| compound | symmetry | case | functional | remark | result |
|---|---|---|---|---|---|
| Cl_i defect in amorphous In-Zn oxide, cation ratio In:Zn = 1:3 | - | site mean | DD-PBE0 + transition-state theory with r2SCAN prefactors | a learned potential made the glass; not checked against measurements; a lower hop is often missed; one hop doesn't show how mobile it is | log10 of the Cl jump frequency per second via the lowest-barrier path, q = -1, at 100 °C -5.0; log10 of the Cl jump frequency per second via the lowest-barrier path, q = -1, at 250 °C 0.0; log10 of the Cl jump frequency per second via the lowest-barrier path, q = -1, at 400 °C 2.8 |
| monoclinic ZrO<sub>2</sub>(010) slab contacted on both sides by TiN(001), with a surplus of 5.5 O atoms nm⁻² | - | N atom (bonded to 5 Ti at 2.06 to 2.10 Å; 2.2 Å from the defect's centre; 4.3 Å into the electrode from the electrode's outer plane) at a Ti vacancy (4.3 Å into the electrode from the electrode's outer plane) in a stack | PBEsol ΔSCF on r2SCAN geometries | atoms' shifts narrowly missed their lab check; one small model of the interface | N 1s BE (vs. E<sub>F</sub>, calibrated to one measured line) 396.77 eV; ΔE<sub>B</sub>(N 1s) relative to the electrode-interior average without the defect -0.63 eV; N 1s binding energy shift due to initial-state effects, relative to the line averaged over the electrode interior before the defect is introduced -0.58 eV; ΔE<sub>B</sub>(N 1s), final-state component, with zero at the mean line inside the electrode of the defect-free stack -0.05 eV |
| gas-phase oxidative-addition pathway from Mo(CH<sub>2</sub>CHCHCH<sub>2</sub>)<sub>2</sub> + H<sub>2</sub>O to MoH(CH<sub>2</sub>CHCHCH<sub>2</sub>)<sub>2</sub>(OH) | - | - | transition-state theory with Eckart tunneling on r2SCAN-D4//ωB97X-D3(BJ) | the same calculation in ωB97M-V missed its lab check on rates; needs a change of spin, so may be far slower; another path, which needs no crossing of spins, may set the rate; may be far slower at low pressure | log₁₀ k<sub>∞</sub> at 100 °C (singlet PES, k<sub>∞</sub> in cm³ molec⁻¹ s⁻¹) -21.5; log₁₀ k<sub>∞</sub> at 200 °C (singlet PES, k<sub>∞</sub> in cm³ molec⁻¹ s⁻¹) -20.1; log₁₀ k<sub>∞</sub> at 300 °C (singlet PES, k<sub>∞</sub> in cm³ molec⁻¹ s⁻¹) -19.1; log₁₀ k<sub>∞</sub> at 400 °C (singlet PES, k<sub>∞</sub> in cm³ molec⁻¹ s⁻¹) -18.4 |
| HfO2 | Pca21 | C on O's site next to La on Hf's site, in its lowest form at each charge | HSE06 | not checked against measurements | acceptor level (0/-1) above E<sub>v</sub> 3.27 eV; linear pressure coefficient of ε(0/-1) − E<sub>VBM</sub> -2 meV/GPa; shift per unit pressure of the (0/-1) trap depth measured from the conduction band edge, E<sub>C</sub> − E<sub>T</sub> 11 meV/GPa |
| hydroxylated rutile SnO<sub>2</sub>(110) with 4.7 on-top OH and 4.7 bridging OH per square nanometre | - | reaction O-H* + InCp → O-In* + CpH (first ligand exchange), 1.29 nm² supercell | r2SCAN+rVV10 | a bond of the adsorbed molecule has already changed; sensitive to the slab's thickness | change in the pre-reaction adsorption energy on including ZPE 0.03 eV |
| Al replacing one Ge atom in isolated 1L puckered GeS | - | - | HSE06 | not checked against measurements | formation energy when neutral (from fcc Al and diamond-structure Ge) -0.72 eV |
| an O vacancy near the interface of HfO2 on Ge(001) | - | 3.5 Å into the amorphous HfO2 from interface 2, the lower (001) face of Ge against HfO2, at a site bonded to 3 Hf | TASK | one site in one model; shallow levels aren't counted; the defect moves or rebonds away from this site; a lower structure may be missing | most stable defect charge state with the Fermi energy at the top of the germanium valence band 2 e; charge state of lowest formation energy at the Ge conduction band minimum 0.00 e |
| β-Si3N4(0001) with 6.0 F and 6.0 NH per nm² | - | etch step (*N)SiF3 + Cl(g) → *N• + SiClF3(g) (Cl• breaking the last Si-N back bond, from the Si side; once the site has reacted with 2 HF), 1.50 nm² cell | rev-vdW-DF2//r2SCAN+rVV10 | not checked against measurements; without the halogen atom's spin-orbit coupling | ΔE<sub>ads</sub> before reaction (negative if bound) -0.68 eV; reaction energy from the separated reactants to the separated products -0.19 eV; energy change from the separated reactants to the products as adsorbed, desorption not included -0.49 eV |
| silylated SiO<sub>2</sub> (α-cristobalite, (101) face) with 2.4 –OSi(CH₃)₃ and 2.4 residual OH per nm² | - | C atom (in a molecule with no bond to the surface; bonded to 4 C) of intact adsorbed tBuCOOH, adsorbate coverage of 0.61 per nm² | HSE06 ΔSCF on r2SCAN+rVV10 geometries | its lab check passed, but had no case like this; one of several forms of this termination; at best metastable, as a reacted form is lower | C 1s core ionization energy (relative to the vacuum level of the surface with no adsorbate, calibrated using one experimental peak) 290.63 eV |
| titanium(III) nitride (TiN) | Fm-3m, No. 225 | open ledge along [11-2] on the (111) surface terminated by the Ti layer, (7 11 9) vicinal, terrace width 13.4 Å, one-layer-high step, no reconstruction, 2nd most stable edge termination in PBEsol at μ midway between the elemental limits, lowest-CN atom Ti (CN = 2), stoichiometric, mean of all 3-coordinated Ti (cutoff 2.53 Å) | PBEsol | - | displacement u<sub>⊥</sub> from the bulk lattice site (normal to the vicinal plane, positive outwards) -0.09 Å; mean bond strain with respect to the bulk crystal -3.6 %; occupied d-band center relative to the Fermi level -2.48 eV |
| CoCl2(10-14) | - | reaction Co(OH)2* → Co vacancy + Co(OH)2(g) at a top Co atom (originally bonded to 5 Cl), 1.49 nm² cell | HSE06-D3(BJ)//r2SCAN+rVV10 | not checked against measurements; a structure isn't fully relaxed | etch product desorption energy 3.80 eV |
| (2×1)-reconstructed Ge(100) carrying one Br on every dimer atom | - | etch step F(g) → F (on its neighbour Ge), with none of the surface's bonds parted (the first reaction of F• near the Ge-Ge back bond of (*Ge)2GeBr2; once the site has reacted with 1 Br2), 1.28 nm² supercell | r2SCAN+rVV10 | includes the strain of a crowded layer; one ligand starts as a bridge to another atom; the etchant has already bound at the start; the saddle may be that of another motion | zero-point energy (ZPE) contribution to the barrier height, relative to the path's starting point -0.03 eV; difference in zero-point vibrational energy between the transition state and the separated reactants 0.02 eV |
| amorphous oxide of In and Zn in the atomic ratio 5:1 | - | In atom (bonded to 5 O; 3.83 Å from the defect) at an O vacancy holding one H (charge +1; as H on metal; the missing O was bonded to 4 In; nearest metals In at 2.0 Å, In at 2.3 Å, In at 2.5 Å, In at 2.9 Å and Zn at 3.4 Å) | r²SCAN | not checked against measurements; a learned potential made the glass; without the cell's charged background, about 0.2 eV higher per unit of positive charge; with the core hole its sign may differ | initial-state chemical shift of the In 1s binding energy from its mean in the defect-free film 0.12 eV; ΔE<sub>B</sub>(In 1s, initial state) with respect to the same site in the defect-free cell -0.04 eV |
| Si dangling bond back-bonded to three Si atoms near the Al<sub>2</sub>O<sub>3</sub>/Si(001) interface | - | 0.5 Å into the Si from interface 2, the lower (001) face of Si against Al2O3, total charge 0, reaction: Si-H + H′2 → Si-H′ + HH′ | HSE06 | one path at one site in one model; this method missed its lab check | initial state (IS) energy with the noninteracting neutral passivated defect and H<sub>2</sub> gas molecule as the reference 0.16 eV; energy at the top of the reaction barrier, taking the isolated uncharged passivated site plus H<sub>2</sub> in vacuum as zero 2.75 eV; final-state energy minus the summed energies of the separate neutral passivated site and gas-phase H<sub>2</sub> molecule 0.25 eV |
| decomposition of surface-bound Ir(CH<sub>2</sub>CHCH<sub>2</sub>)<sub>3</sub> to surface-bound Ir(CH<sub>2</sub>CHCH<sub>2</sub>)<sub>2</sub>(CH<sub>2</sub>CHCH) and H on Ir(111) with 5.6 coadsorbed NH per nm² | - | supercell area of 1.61 nm² | rev-vdW-DF2 | the layer has a lower arrangement that the search missed; the search may have missed a lower arrangement of the layer | transition-state C–H bond length for the bond being broken 1.58 Å; ν‡ (magnitude of the imaginary frequency, fixed slab) 867 cm^-1; net adsorbate charge at the transition state from Bader analysis -0.07 e; ΔZPE‡ (forward) -0.17 eV |
| β-gallium sesquioxide | - | Be on the Ga site adjacent to Ti on the Ga site, charge +1, spin 1/2, on the Ga site with 4 O at a mean 1.84 Å and the Ga site with 6 O at a mean 2.00 Å, about Cs symmetry, nucleus: Ga with 6 O at 1.94 to 2.10 Å, 4.18 Å from the atom with the most spin, mean of 2 alike | DD-PBE0 on HSE06 geometries | the isotropic part lacks core polarization | A<sub>iso</sub>(⁶⁹Ga) -3.12 MHz; b(⁶⁹Ga) (axial hf term, A∥ = a + 2b) 0.22 MHz |
| clean (111) surface of nickel | - | surface Ni atom (bonded to 9 Ni, and to O of the adsorbate; level with the adsorbate-free surface's top heavy atom; one of 3 alike) beside reacted MoO2Cl2 (split into ClMoO2 (on Ni) and Cl (on Ni)), adsorbate coverage of 1.20 per nm² | r2SCAN ΔSCF on r2SCAN+rVV10 geometries | its lab check passed, but had no case like this; other products may be lower; about the mean of a spin-split line | Ni 2p3/2 relative binding energy (substrate line set to zero) -0.16 eV; Ni 2p3/2 initial-state shift vs. the substrate line -0.24 eV; Ni 2p3/2 core-level shift from the substrate line (final-state part only) 0.08 eV |
| hexagonal SiC (4H, P6₃mc) with 1.3×10²¹ Tl atoms/cm³ occupying 2.78% of the C positions | - | periodic supercell, dopant charge state q = 0, h site next to 4 Si, undoped r2SCAN cell parameters, site point group 3m, SOC not included | TASK on r2SCAN geometries | not checked against measurements; another form is close in energy, and other methods may prefer it | dopant-induced VB edge shift (host-core reference) -0.183 eV; Bloch spectral weight of the VB edge 81 %; fraction of the valence band edge state on thallium 0.7 %; VB edge exchange splitting (minority spin minus majority spin) 0.008 eV; shift of the conduction band minimum on doping, referenced to the host atomic cores -0.005 eV; conduction-band-edge spectral weight after doping 85 % |
| amorphous In-Ga oxide (In:Ga = 1:2) | - | O atom (neighbours Ga at 1.82 Å (which has 4 O), In at 2.12 Å (6 O), In at 2.15 Å (6 O)), defect-free, quenched sample 6 | r²SCAN | not checked against measurements; a learned potential made the glass | initial-state chemical shift of the O 1s binding energy from its mean in the defect-free film -0.61 eV |
| aqueous-phase F⁻ attack that cleaves the Si–N bond of the SiN_x model cluster Si(OH)<sub>3</sub>-NH<sub>2</sub> | - | 6 additional explicit H₂O, etchant at 1 mol L⁻¹, associative reaction path | ωB97M-V/SMD//B3LYP-D4 | this method missed its lab check; ωB97M-V's Si-N barriers are far below those from measured etch rates | gas-phase electronic energy component of the Gibbs free energy of activation at 25 °C 0.1 kJ mol⁻¹; implicit solvation contribution to the free energy barrier at 25 °C -28.9 kJ mol⁻¹; ΔZPE term of the free-energy barrier ΔG‡ at 25 °C 14.8 kJ mol⁻¹; ΔH‡_thermal (25 °C, excl. ZPE) -0.8 kJ mol⁻¹; −TΔS‡ at 25 °C 51.8 kJ mol⁻¹ |
| c-elemental silicon | - | substitutional Sn adjacent to substitutional Zn, lowest formation energy configuration for each q | DD-r2SCAN | - | relaxation volume in charge state -2 with the Fermi level at the valence band maximum 12.6 Å^3; relaxation volume (charge state -2, electron reservoir at the CBM) 18.0 Å^3; formation energy shift per percent of tensile biaxial (001) strain, q = -2, at E<sub>F</sub> = E<sub>V</sub> -98 meV/%; strain derivative of the defect formation energy for uniaxial stress along [110] (tensile strain positive), charge state -2, E<sub>F</sub> at the VBM, minimum over defect orientations -49 meV/%; max ∂E<sub>form</sub>/∂ε for [110] uniaxial stress, tension positive, maximum taken over orientations, charge state q = -2, ε<sub>F</sub> = VBM -43 meV/% |
| InGaZnO4 | P2/m | Hf on In's site next to interstitial F, with its cations ordered, on the In site with 6 O neighbours at a mean 2.19 Å, net spin 0 μB at charge +2 and 1 μB at charge +1 | HISS | the same atoms are lower as another defect; a lower electronic state was found; from an extrapolated curve; such values missed their lab check | Franck–Condon shift d<sub>FC</sub> in charge state +1, from the geometry of charge state +2 4.46 eV; Huang-Rhys parameter for charge state +1, from the relaxed geometry of charge state +2 130 |
| reaction Ti(N(CH3)2)2Cl2* → Ti(N(CH3)2)2Cl* + Cl* on Al-terminated Al3Ti(110) precovered with 17.1 H per nm² | - | supercell area of 1.4 nm² | r2SCAN+rVV10//rev-vdW-DF2 | the same calculation in rev-vdW-DF2 missed its lab check on clean surfaces' barriers; the layer rearranges into a higher form than its reference, and a lower one may exist; the barrier may be far too high, as the path may not begin at the reactant's lowest pose; the search may have missed a lower arrangement of the layer | reaction barrier measured from the adsorbed reactant 0.75 eV |
| tetragonal germanium(IV) oxide | - | Al on the Ge site adjacent to Al on the Ge site, charge 0, spin 1, about Cs symmetry, nucleus: O with 1 Ge at 1.97 Å and 2 Al at 1.98 to 2.02 Å, with the most spin | r2SCAN on HSE06 geometries | in a test radical the isotropic part was over 25% off the all-electron value | ¹⁷O A<sub>iso</sub> -45.5 MHz; uniaxial hyperfine constant b of the oxygen-17 nucleus (A∥ = a + 2b) -55.4 MHz |